| formula | space group | system | functional | remark | result | experimental value |
|---|---|---|---|---|---|---|
| NaRhSe2 | R-3m | - | PBEsol | - | bulk modulus 58 GPa | - |
| MgRh₂Si₂Y | P-3m1, no. 164 | - | r²SCAN | - | density 6.190 g/cm³; mean distance to the nearest neighbour 2.576 Å; lattice constant a 4.179 Å; lattice constant c 6.654 Å; mean distance from the Si site to its 4 nearest neighbours 2.468 Å | - |
| CoGe₄La₂Pt₃ | P-4m2, no. 115 | ferromagnetic (110) planes stacked antiferromagnetically | PBEsol | - | net magnetic moment 0.00 μB per atom | - |
| Ba2La2Cu2Se3S3 | Pm | +3% biaxial strain in the (001) plane | PBEsol | doubtful | hole mass (harmonic mean over directions) 2.132 m_e | - |
| MgPbZn | P6₃/mmc, no. 194 | - | HSE06 | - | computed band gap 0.00 eV | - |
| WTi2S2Te4 | P3m1 | - | r²SCAN | doubtful: it includes the strain energy of another functional's geometry | formation energy -0.59 eV per atom | - |
| Ca₄HfO₈Pt | P2/m, no. 10 | -4.5% (010) biaxial strain, out-of-plane dimension fixed | r²SCAN | - | median energy of the optical transitions 8.664 eV; energy relative to the unstrained cell 58.70 meV/atom; mean in-plane stress, positive in tension -17.49 GPa | - |
| Nb2O5 | P-1 | - | r²SCAN+D3(BJ) | doubtful | mean electron effective mass 1.56 electron masses | Nb2O5 (phase not stated): electron mass = 3 m_e (density-of-states) |
| vanadium(II) selenide (VSe) | Cmcm, no. 63 | uniaxial strain ∥ [010]: -1.5% | PBEsol | - | longest distance from V to its first shell of neighbours 2.569 Å; mean transverse strain 0.397 % | - |
| ordered Mg₀.₅Hg₀.₅Se₀.₇₅S₀.₂₅ | Pm, no. 6 | - | LDA | - | volume 25.2 Å³ per atom | - |
| Ag₂CrFSe₂ | Pmmn, no. 59 | spin polarisation off | AM05 | doubtful: it includes the strain energy of another functional's geometry | energy relative to the ferromagnetic start 846.3 meV per Cr atom | - |
| HfTe₆TiV | P3m1, no. 156 | +1.6% (0001) biaxial strain | r²SCAN+D3(BJ) | - | lattice constant a 3.888 Å; lattice constant c 19.33 Å; density 6.844 g/cm³; mean distance to the nearest neighbour 2.795 Å; shortest distance from Te to its first shell of neighbours 2.738 Å; longest distance from Te to its first shell of neighbours 2.862 Å | - |